First-principles data

reaction of Si(OH)3(OGe(OH)3) with HF in water to yield SiF(OH)3 and Ge(OH)4, non-ionized species at 1 mol·L⁻¹ in pure water, solvent not modeled explicitly | DLPNO-CCSD(T)/CBS//B3LYP-D4 plus ωB97M-V/SMD solvation (remark: checked against only a few measurements; the continuum hydrates HF too weakly) | Gibbs free energy of reaction at 25 °C: -39.4 kJ mol⁻¹
gas-phase ion-pair formation e⁻ + MeCpH → MeCp⁺ + H⁻ + e⁻, parent molecule: 1-methylcyclopentadiene | r2SCAN-D4//ωB97X-D3(BJ) (remark: not checked against measurements; a ground state's spin is unsure) | thermochemical threshold at 0 K: 10.36 eV
gaseous Li(O2CH), name: (formato)lithium | binary-encounter-Bethe (BEB) theory on Hartree-Fock orbitals with an ωB97M-V threshold (remark: not checked against measurements) | total cross section for ionization by electron impact at 12 eV: 0.118 Å² | total cross section for ionization by electron impact at 15 eV: 0.685 Å² | total cross section for ionization by electron impact at 20 eV: 1.80 Å² | total cross section for ionization by electron impact at 30 eV: 3.68 Å² | total cross section for ionization by electron impact at 50 eV: 5.44 Å² | total cross section for ionization by electron impact at 70 eV: 6.02 Å²
β-Si3N4 [No. 176], O-B pair (O_N–B_Si), charge -1, spin 1/2, on the N site with 3 Si at a mean 1.74 Å, about C1 symmetry, nucleus: O with 2 Si at 1.63 to 1.64 Å, part of the defect, 2.71 Å from the atom with the most spin | HSE06 (remark: this charge is never the stable one) | PAW-sphere p spin population of the atom: 0.001 electrons
baddeleyite (ZrO2), substitutional Sb impurity at the Zr site, charge 0, spin 1/2, about C1 symmetry, nucleus: Sb with 6 O at 2.01 to 2.30 Å, part of the defect and with the most spin | HSE06 (remark: this charge is never the stable one; the isotropic part lacks core polarization) | ¹²¹Sb Fermi contact hyperfine constant: 16103 MHz | b(¹²¹Sb) (hyperfine convention A∥ = a + 2b): 78.5 MHz
clean (2 × 1) Si(001) surface, band of the twist of BH2 bonded to two Ge (one mode per cell) at the reacting site after the step BH3(g) → BH2* + H* (at the two atoms of one dimer (bare Ge and bare Ge)), 2.4 nm² supercell | r2SCAN+rVV10 (remark: not checked against measurements; this method's intensities are noisy on Si and Ge, and weak ones by twofold or more; the product may have lower forms) | IR intensity per cell from the dynamic dipole normal to the surface: 0.0 km/mol
polar orthorhombic (Pca21) Hf0.5Zr0.5O2 with Y on 12.5% of the cation sites and Ta on 12.5% of the cation sites, stress-free, one quasi-random Hf12Zr12Y4Ta4O64 cell | LDA (remark: not checked against measurements) | Hill-averaged bulk modulus: 220 GPa | polycrystalline shear modulus in the Hill approximation: 109 GPa
gas-phase dissociative electron attachment e⁻ + Mo(OEt) → Mo + OEt⁻ | B2GP-PLYP-D3(BJ)//ωB97X-D3(BJ) (remark: not checked against measurements) | thermochemical threshold at 0 K: 1.54 eV
gas-phase reaction ScCl3(NCMe) → ScCl3 + MeCN, NCMe: acetonitrile | a collision-limit estimate on CCSD(T)//PBE0-D3(BJ) (remark: not checked against measurements) | log10(k∞,max/s⁻¹) at 200 °C: 1.7 | log10(k∞,max/s⁻¹) at 300 °C: 4.4 | log10(k∞,max/s⁻¹) at 400 °C: 6.3
4H-SiC [No. 186], substitutional Y impurity at the Si site, 4H, Si(k) site, q = -1 | r2SCAN + T-matrix (remark: not checked against measurements; the defect's scattering is probably a little low; a weak resonance can come from the cell's size) | phonon frequency at the scattering resonance: 3.9 THz
amorphous InGaZnO4, O atom (bonded to 2 In and 1 Ga; 2.96 Å from the defect) at interstitial H (charge -1; as a hydroxyl; nearest metals Ga at 2.4 Å, Ga at 2.5 Å, Ga at 2.7 Å, In at 2.8 Å and Ga at 2.9 Å) | r2SCAN (remark: such values missed their lab check; a learned potential made the glass; it may ionize in a larger cell; metals trap two of the electrons, and in HSE06 such forms are almost never as stable as charge +1) | C_Q(¹⁷O): 5.40 MHz | EFG tensor asymmetry: 0.14
amorphous In-Zn oxide (In:Zn = 2:1), O atom (bonded to 4 In; 2.54 Å from the defect) at an O vacancy (charge +2; the missing O was bonded to 3 In and 1 Zn; nearest metals In at 2.1 Å, In at 2.2 Å, Zn at 2.3 Å, In at 2.7 Å and Zn at 3.2 Å) | r2SCAN (remark: such values missed their lab check; a learned potential made the glass; includes a lasting rearrangement of the glass) | C_Q(¹⁷O): -2.45 MHz | EFG tensor asymmetry: 0.74
polar orthorhombic (Pca21) Hf0.5Zr0.5O2 with Sm on 18.8% of the cation sites and compensating vacancies on 4.69% of the O sites, stress-free, one quasi-random Hf13Zr13Sm6O61 cell, single domain, axis 1 the long one and 3 along the polarization as counted from fluorite | r2SCAN+rVV10 (remark: the polar phase is strongly distorted; a more distorted form of the stress-free polar phase is lower) | e33^clamped-ion: 0.40 C/m2 | e33, ionic part: -1.02 C/m2 | elastic constant C33 without internal-strain relaxation: 410 GPa
rutile TiO2 with 2 In_Ti and 2 H_i per 8-f.u. cell, lowest arrangement found, stress-free, space group Ima2, the ideal rutile cell's axes a ≤ b, single domain at 0 K and fixed strain | LDA (remark: the same calculation in r2SCAN+rVV10 missed its lab check; undoped rutile TiO2 comes out much too soft) | average static permittivity ⟨ε_s⟩: 40.7 | static dielectric constant ε_0 in the a direction: 40.4 | static permittivity ε_b: 40.4 | c-axis static dielectric constant: 41.4
hydroxylated (101) surface of α-cristobalite SiO2, 4.9 OH nm⁻², all single silanols, reaction O-SiMe2(NMe2)* + OH → O-SiMe2(NMeCH2)* + H2O (hydrogen abstraction by a radical; following O-H* + SiMe2(NMe2)2 → O-SiMe2(NMe2)* + HNMe2; the grafted Si is bonded to one O of the surface), surface cell area 1.63 nm² | r2SCAN+rVV10 (remark: not checked against measurements; no saddle was found) | activation energy from the start of the reaction path: 0.00 eV | effective energy barrier including the desorption step (largest climb from any state to any later state): 0.26 eV
monoclinic HfO2 [P21/c], P on O's site, charge 0, spin 1/2, on the O site with 3 Hf at a mean 2.08 Å, about C1 symmetry, nucleus: P with 4 Hf at 2.42 to 2.78 Å and 3 O at 2.59 to 2.76 Å, part of the defect and with the most spin | HSE06 (remark: this charge is never the stable one) | local spin population from Voronoi analysis: 0.622 electrons | atomic s spin population ρ_s (PAW sphere): 0.013 electrons | PAW-sphere p spin population of the atom: 0.364 electrons | d-projected spin magnetization within the atom's PAW sphere: 0.005 electrons
bare Cu(111) vs. methylated a-SiO2 as a SiOCH model (2.8 nm⁻² Si-CH3, 1.4 nm⁻² OH), initial uptake of bis(cyclopentadienyl)ruthenium after the inhibitor (dimethylamino)trimethylsilane (100 Pa; a full layer wherever it stays), p_precursor = 10 Pa | transition-state theory on optB88-vdW//r2SCAN+rVV10 (no better than guessing on published processes) (remark: r2SCAN+rVV10 missed its lab check on sticking probabilities; first steps on ideal surfaces, not a film's selectivity; one patch of a glass that a learned potential made; the slab may have a lower form; this approach missed its lab check on selectivity; uptake on Cu(111) may be too high) | log10(R_Cu(111)/R_SiOCH) for uptake at 150 °C: 17.7 | log10(R_Cu(111)/R_SiOCH) for uptake at 250 °C: 13.5 | log10(R_Cu(111)/R_SiOCH) for uptake at 350 °C: 10.8
zinc blende Si0.5Ge0.5 [No. 216], substitutional Cd impurity at the Si site, an ordered alloy, charge -2, atom: Si with 4 Ge at 2.37 to 2.41 Å, 3.9 Å from the defect | r2SCAN ΔSCF (remark: such values missed their lab check; one k-point can split like atoms by about 0.3 eV; the frozen core may make Si's shifts 10 to 20% too large) | change in silicon 2p binding energy from its perfect-crystal value: -0.57 eV | Si 2p initial-state CLS vs. defect-free bulk: -0.57 eV | core-hole screening component of the silicon 2p XPS chemical shift vs. the defect-free crystal: 0.00 eV
W native oxide, modeled as a-WO3 with 4.1 OH/nm², reaction O-H* + MoO2Cl2 → O-MoO2Cl* + HCl, at a gas pressure of 10 Pa, in a 1.46 nm² simulation cell | transition-state theory on ωB97M-V//r2SCAN+rVV10 (remark: r2SCAN+rVV10 missed its lab check on sticking probabilities; a lower path may exist; one patch of a glass that a learned potential made; other bonds change too) | E_a(from adsorbed state, 250 °C) in the Arrhenius rate law: 0.52 eV | decadic logarithm of the rate coefficient in s⁻¹ for reaction out of the adsorbed state at 250 °C: 7.0 | lg(k_rev/s⁻¹), T = 250 °C: 10.7 | log10 of the probability of reaction per gas-surface collision at 250 °C: -3.1
isolated neutral Li–Ga diatomic system, lowest-lying state found, measured from the free-atom dissociation limit | scalar-relativistic Hartree-Fock (remark: not checked against measurements) | pair interaction energy at an interatomic distance of 0.3 Å: 770.0 eV | pair interaction energy at an interatomic distance of 0.35 Å: 530.9 eV | pair interaction energy at an interatomic distance of 0.4 Å: 383.3 eV | pair interaction energy at an interatomic distance of 0.45 Å: 286.3 eV | pair interaction energy at an interatomic distance of 0.5 Å: 218.2 eV | pair interaction energy at an interatomic distance of 0.6 Å: 129.1 eV
SiH2Br2 on Si-terminated tetragonal WSi2(112) | r2SCAN+rVV10//rev-vdW-DF2 (remark: the same calculation in rev-vdW-DF2 missed its lab check) | binding energy to the surface (negative if bound): -0.49 eV | formation energy w.r.t. HBr(g) + SiH4(g) + H2(g): -2.08 eV
the reaction CH3CH* → CH2CH* + H* on Mo/Si-terminated tetragonal MoSi2(110) | RPBE//rev-vdW-DF2 | intrinsic activation energy of the surface step, from the adsorbed reactant: 0.66 eV
electron attachment to an isolated AlCl(NH2) molecule with dissociation into neutral AlCl and the NH2⁻ anion | CCSD(T)//ωB97X-D3(BJ) (remark: not checked against measurements) | thermochemical threshold at 0 K: 1.74 eV
gas-phase dissociative ionization e⁻ + Co(CO)(NO)(NCMe) → Co(CO)(NO)⁺ + MeCN + 2 e⁻, NCMe: acetonitrile | r2SCAN-D4//ωB97X-D3(BJ) (remark: not checked against measurements) | thermochemical threshold at 0 K: 9.21 eV
SnO2 in the amorphous state, reaction Sn-O + HF → Sn-F + H-O of one molecule with one Sn-O bond, for cleavage of one 2.05 Å bond selected for a low transition-state energy, where the attacked Sn has 5 O neighbors and the departing O has 3 Sn neighbors, with angles of 106° and 126° to the bond at that O | r2SCAN+rVV10 (remark: a learned potential made the glass) | calculated E_LUMO − E_HOMO at Γ for the starting cell without the molecule: 1.26 eV
sinoite (Si2N2O), substitutional Zn impurity at the Si site, charge -2, atom: N with 2 Si at 1.65 Å and 1 Zn at 1.95 Å, 2.0 Å from the defect | r2SCAN ΔSCF (remark: such values missed their lab check) | change in nitrogen 1s binding energy from its perfect-crystal value: -2.81 eV | N 1s initial-state CLS vs. defect-free bulk: -2.67 eV | core-hole screening component of the nitrogen 1s XPS chemical shift vs. the defect-free crystal: -0.14 eV
an O vacancy near the interface of amorphous HfO2 on amorphous InGa3Zn2O8, 2.0 Å into the amorphous HfO2 from interface 1, total charge +1, reaction: H in the O vacancy → the vacancy + H on a nearby anion | HISS (remark: one path at one site in one model; may include a change elsewhere in the stack; not checked against measurements) | E_TS − E_IS: 1.72 eV
cubic In2O3 (space group Ia-3) in which Y replaces 3.12% of the In atoms (9.5×10²⁰ cm⁻³), periodic array of neutral dopants, site beside 6 O, at the undoped r2SCAN lattice, site symmetry 2 | r2SCAN (remark: not checked against measurements; another form is close in energy, and other methods may prefer it) | mean Y nearest-neighbour bond length: 2.251 Å | min. NN distance of Y: 2.199 Å | maximum nearest-neighbour distance of Y: 2.304 Å | shift of Y away from its nominal lattice site: 0.01 Å | average nearest-neighbor distance of the replaced atom in the undoped crystal: 2.189 Å | mean stress-free linear lattice strain: 0.150 %
GaP, Na diffusing interstitially, path: the lowest for long-range travel, charge +1 | r2SCAN (remark: a rival form or path lies close; not checked against measurements) | lowest principal value of the migration dipole tensor, P_saddle − ⟨P_ground⟩ with the ground state averaged over its orientations (positive when it dilates the lattice): -4.0 eV | ΔP_2 (ΔP_1 ≤ ΔP_2 ≤ ΔP_3), principal values of the saddle-point elastic dipole minus the orientation-averaged ground-state dipole, positive = expansive: 6.2 eV | largest principal value of the saddle-point elastic dipole tensor relative to the orientationally averaged ground-state dipole tensor (positive for lattice expansion): 6.2 eV
NH2(a) + O(a) → NH(a) + OH(a) on Al3Ti(110) (Al-terminated) | rev-vdW-DF2 (remark: not checked against measurements) | reaction energy for separately adsorbed reactants and products: 0.56 eV
single-atom Pd on a suspended graphene sheet with a 4N-substituted divacancy rim | HSE06+rVV10 on r2SCAN+rVV10 geometries (remark: the same calculation in r2SCAN+rVV10 missed its lab check) | depth of the deepest binding site below the free-atom energy (positive if bound): 5.86 eV | energy at the most stable site relative to an adatom on the pristine sheet: -4.67 eV
gaseous Nb(NtBu)(NEt2)2⁺, singlet, rearranged, cation of: (tert-butylimido)bis(diethylamido)niobium | ωB97X-D3(BJ) | vibrational zero-point energy: 11.105 eV